Calculated properties

With DD-RSH-CAM, we obtain for interstitial Al in Si2CN4 in Aea2, no. 41 a nearest-neighbour Al–N distance, charge state -4 of 1.90 Å.